Simulation summary

r2SCAN+rVV10 run on tetragonal (P42/nmc) phase of Hf0.5Zr0.5O2 doped with Sc on 6.25% of cation sites, with 1.56% of the O sites vacant for charge compensation, lattice-matched to the polar phase's (111) plane under -1% biaxial strain, own minimum-energy orientation, cation disorder from a single Hf15Zr15Sc2O63 SQS finished: mean Bader charge on Sc atoms = 2.12 e, mean Bader charge on Hf atoms = 2.73 e, mean Bader charge on Zr atoms = 2.69 e, mean Bader charge on O atoms = -1.36 e
r2SCAN+rVV10 run on amorphous SiO2 with 4.1×10¹⁴ OH/cm², trichloro(cyclopentadienyl)hafnium adsorbed, simulation cell cross-section 1.45 nm² (remark: not checked against measurements; one patch of a glass that a learned potential made; the slab has a lower form) finished: molecular E_ads, negative for exothermic adsorption = -1.14 eV
r2SCAN+rVV10 run on free-standing monolayer 1H-MoS2 with three empty S columns encircling one ring and one adsorbed Ta atom, as adsorbed, periodic sheet model with 75 atoms finished: HOMO level, with the atom-side vacuum level as zero = -5.46 eV, E_LUMO − E_vac (atom side) = -5.00 eV
HSE06 run on O-adatom defect on free-standing monolayer PdS2 in the pentagonal phase (remark: a hybrid suits the metal reservoir poorly; not checked against measurements) finished: defect formation energy in the neutral charge state, with the chemical potential set by O2 gas = -0.83 eV
r2SCAN+rVV10 on rescaled rev-vdW-DF2 geometries run on F substituting for one Si atom at a depth of 1.5 Å in Si-terminated IrSi(011), b < a < c setting (remark: the same calculation in rev-vdW-DF2 missed its lab check on pure metals; metastable, as a structure with a displaced host atom lies over 1 eV lower) finished: F-for-Si substitutional energy with μ(F) = E(HF, gas) − ½E(H2, gas) and μ(Si) = E(solid Si) per atom = 4.31 eV, seg. energy (ref. like site at depth 4.5 Å, negative favors this site) = -0.12 eV
r²SCAN run on polar orthorhombic HfO2 (Pca21), bismuth dopant on a hafnium site finished: Q_Bader(Bi), q = +1 = 2.63 e, Q_Bader(Bi), q = -1 = 2.04 e
r2SCAN with HSE06 band edges run on β-Ga2O3 (C2/m), interstitial Na (remark: a lower state may be missing) finished: most positive thermodynamically stable charge state = 1 e, lowest charge state that is stable = 0.00 e
transition-state theory on r2SCAN+rVV10 run on hydroxylated monoclinic ZrO2(-111) facet bearing 4.5 bridging OH groups per square nanometer, reaction [C2H3O2]* + Hf(NMe2)4 → NMe2* + [C2H3O2]Hf(NMe2)3* (Hf(NMe2)4 = tetrakis(dimethylamido)hafnium) at a full inhibitor layer of acetic acid (bound by AcOH + OH* → C2H3O2* + H2O; 4.5 per nm²), less one molecule per cell,, 1.33 nm² supercell, gas pressure 10 Pa (remark: not checked against measurements; an unconfirmed saddle; in the adsorbed product the ligand only bridges to the surface; the product can fall back, so it assumes a further step that takes 1 s; with estimated vibrations) finished: log₁₀ of the net reaction rate per surface site (s⁻¹) at 150 °C, side reactions ignored = -14.3, log₁₀ of the net reaction rate per surface site (s⁻¹) at 250 °C, side reactions ignored = -15.6, log₁₀ of the net reaction rate per surface site (s⁻¹) at 350 °C, side reactions ignored = -16.5
r2SCAN+rVV10 run on clean Cu(111) surface, full inhibitor layer of trimethoxy(phenyl)silane (bound by SiPh(OMe)3 → SiC9H13O3* + ½ H2), 1.48 nm² surface unit cell, packing density 2.0 molecules/nm² (remark: the full layer is unfavourable at 200 °C and 100 Pa; this layer may not form) finished: Φ = 3.17 eV
harmonic transition-state theory on RPBE//rev-vdW-DF2 run on reaction Rh(acac)3* → Rh(acac)2* + acac* on Rh(111) precovered with 2.5 CH3 per nm², 1.57 nm² cell, acac: acetylacetonate (remark: the layer rearranges into a higher form than its reference, and a lower one may exist; the search may have missed a lower arrangement of the layer; DFT didn't follow the whole path; the saddle is mainly another motion than the bond's breaking; may be too fast, as any rise to the separated fragments isn't counted; the reactant is unbound in this method, so this means little) finished: log10 of the rate constant of the forward reaction in s⁻¹ at 200 °C = 2.0, log10 of the rate constant of the forward reaction in s⁻¹ at 300 °C = 4.1, log10 of the rate constant of the forward reaction in s⁻¹ at 400 °C = 5.6
r2SCAN on r2SCAN+rVV10 geometries run on clean Si-Co-Si trilayer-terminated CoSi2(111), Cl atom (in Cl3Zr; bonded to Zr, and to Si of the surface; one of 2 alike) of reacted ZrCl4 (split into Cl3Zr (on Co and Si) and Cl (on Co and Si)), at a coverage of 0.91/nm² (remark: other products may be lower) finished: ground-state partial charge on Cl from Bader analysis = -0.68 e, QTAIM charge of Cl in the presence of the core hole, including the hole's charge = -0.07 e, Bader electrons gained by the adsorbate upon core-hole creation (overestimates the charge transfer) = 0.58
r2SCAN+rVV10 on r2SCAN geometries run on AlN (P63mc), (10-10) cleavage through a layer of substitutional Mg on Al sites, wurtzite, 1.62 Mg atoms/nm² (1 per 4 primitive surface cells), charge-neutral supercell, cleaved across an interlayer spacing of 1.79 Å, both faces terminated by Al and N (remark: not checked against measurements; may depend on the slab's thickness) finished: segregation energy per Mg atom from the bulk to the relaxed fracture surface (negative for an embrittler) = -1.86 eV, relative change in relaxed W_sep vs. the pure crystal = -9.2 %, relaxed work of separation W_sep (both surfaces combined) = 4.76 J m⁻²
HSE06 ΔSCF on r2SCAN geometries run on amorphous In-Ga-Zn oxide (In:Ga:Zn = 4:2:3), In atom (with a share of the trapped electrons; neighbours O at 2.11, 2.13, 2.14, 2.22 and 2.39 Å; nearest metal In at 2.99 Å; 2.27 Å from the defect) at an O vacancy (charge 0; the missing O was bonded to 3 In and 1 Zn; nearest metals In at 1.9 Å, In at 2.2 Å, Zn at 2.3 Å, In at 2.3 Å and Zn at 3.2 Å) (remark: not checked against measurements; a learned potential made the glass; it may ionize in a larger cell) finished: indium 3d core-level binding energy minus its mean value in the film without defects = -0.39 eV
ωB97X-D3(BJ) run on gaseous SnF3Cl⁻, doublet, anion of: chlorotrifluorotin finished: zero-point energy = 0.158 eV, lowest harmonic vibrational frequency = 64 cm-1, highest harmonic frequency = 566 cm-1
PBEsol ΔSCF on r2SCAN geometries run on 4H-SiC (P63mc), Al on Si's site next to a vacancy of C, 4H polytype, charge +1, on the C site with 4 Si at 1.89 Å and the Si site with 4 C at 1.88 to 1.89 Å, atom: C with 3 Si at 1.84 to 1.88 Å and 1 Al at 1.93 Å, 1.9 Å from the defect (remark: such values missed their lab check) finished: C 1s BE shift referenced to the same crystallographic site in the pristine host = -0.14 eV, C 1s core-level binding energy shift relative to the average over C sites in the perfect crystal = -0.16 eV
r²SCAN run on Ir (Fm-3m), under uniaxial tension along [210], all other stress components relaxed (remark: past the first instability in r2SCAN) finished: ρv² of the slowest elastic wave at 8.8% elongation = 49.9 GPa
HSE06 run on quartz-type GeO2, nitrogen dopant on an oxygen site, charge 0, spin 1/2, about C1 symmetry, nucleus: Ge with 3 O at 1.74 to 1.75 Å and 1 N at 1.82 Å, 1.82 Å from the atom with the most spin, mean of 2 alike finished: nuclear quadrupole coupling constant CQ of ⁷³Ge = 17.6 MHz, asymmetry parameter of the electric-field-gradient (EFG) tensor = 0.51, atomic spin population (Voronoi partitioning) = 0.002 electrons, s-projected spin magnetization within the atom's PAW sphere = -0.007 electrons, Np↑ − Np↓ in the atom's PAW sphere = -0.011 electrons, d-projected spin magnetization within the atom's PAW sphere = 0.009 electrons
HSE06 ΔSCF on r2SCAN+rVV10 geometries run on a-InGaZnO4 with OH coverage of 6.9 nm⁻², Si atom (in Cl4HOSi2; bonded to 3 Cl and Si) of the adsorbed product of the step O-Si(SiCl3)Cl2* + H2O → O-Si(SiCl3)Cl(OH)* + HCl (earlier: Si2Cl6 binds at O-H and loses Cl as HCl; SiCl3 = trichlorosilyl), at a coverage of 0.86/nm² (remark: not checked against measurements; one small patch, and a learned potential made the glass; the surface is metastable, as it has a lower form; the product may have lower forms) finished: Si 2p3/2 core-electron binding energy shift (ΔCEBE) relative to Si bound to 3 Cl and Si in an isolated Si2Cl6 molecule = -1.36 eV
CCSD(T)//ωB97X-D3(BJ) run on the gas-phase dissociative electron attachment e⁻ + ZnMe(OSiH3) → Zn(OSiH3) + CH3⁻ (remark: not checked against measurements) finished: 0 K thermochemical limit for the reaction = 3.30 eV
ωB97M-V/SMD//B3LYP-D4 run on aqueous reaction of water with the GaP model cluster Ga(OH)2(H2O)-PH2 that breaks the Ga–P bond, no further explicit waters, etchant at 1 mol/L, hydrolysis (remark: this method missed its lab check; the metal has fewer neighbors than in many solids, so may react far more easily than its film; the metal may hold too few waters; ωB97M-V's barriers on metals are below measured ones) finished: gas-phase electronic energy term in the Gibbs free energy barrier ΔG‡ at 25 °C = 40.2 kJ mol⁻¹, contribution of implicit solvation to the free energy of activation at 25 °C = 24.6 kJ mol⁻¹, ZPE contribution to ΔG‡ at 25 °C = -4.3 kJ mol⁻¹, ΔH‡_thermal (25 °C, excl. ZPE) = -4.4 kJ mol⁻¹, −TΔS contribution to ΔG‡ at 25 °C = 31.3 kJ mol⁻¹
r2SCAN+rVV10 run on (2×1) reconstruction of clean Si(001), band of the scissor of SiH2 bonded to two Si (one mode per cell) at the reacting site after the step SiH2(g) → SiH2* (at the two atoms of one dimer (bare Si and bare Si)), supercell cross-section 2.4 nm² (remark: not checked against measurements; this method's intensities are noisy on Si and Ge, and weak ones by twofold or more; the product may have lower forms) finished: IR intensity per cell from the dynamic dipole normal to the surface = 61 km/mol
HSE06 ΔSCF on r2SCAN geometries run on anatase TiO2 (I41/amd), complex of a titanium vacancy and hydrogen in an interstitial position, charge -3, atom: Ti with 6 O at 1.81 to 2.17 Å, 2.9 Å from the defect (remark: such values missed their lab check, which had only other elements) finished: ΔEB(Ti 2p) relative to the perfect crystal = -0.78 eV
scalar-relativistic r2SCAN run on free pair of neutral iron and ruthenium atoms, best candidate found for the electronic ground state finished: energy separation of the two lowest-lying electronic configurations found at an internuclear distance of 0.7 Å = 0.76 eV, energy separation of the two lowest-lying electronic configurations found at an internuclear distance of 0.8 Å = 0.71 eV, energy separation of the two lowest-lying electronic configurations found at an internuclear distance of 0.9 Å = 0.33 eV, energy separation of the two lowest-lying electronic configurations found at an internuclear distance of 1 Å = 0.18 eV, energy separation of the two lowest-lying electronic configurations found at an internuclear distance of 1.1 Å = 0.01 eV, energy separation of the two lowest-lying electronic configurations found at an internuclear distance of 1.2 Å = 0.08 eV
DD-PBE0 on HSE06 geometries run on zinc-blende GaAs (F-43m), phosphorus dopant on a gallium site, charge +1, spin 1/2, about C3v symmetry, nucleus: As with 1 P at 2.46 Å and 3 Ga at 2.48 to 2.49 Å, with the most spin, mean of 3 alike finished: eQV_zz/h at the ⁷⁵As nucleus = 132 MHz, atomic spin population (Voronoi partitioning) = 0.149 electrons